tetragonal FSb3Sr5 (I4/mcm, #140)
functional: r2SCAN+rVV10
Sb 5s electron count per atom (filled states): 1.8
mean energy of the filled antimony 5s states measured from the valence band edge: -8.45 eV
Sb 5p electron count per atom (filled states): 4.9
mean energy of the filled antimony 5p states measured from the valence band edge: -1.60 eV
F 2p electron count per atom (filled states): 5.8
mean energy of the filled fluorine 2p states measured from the valence band edge: -7.36 eV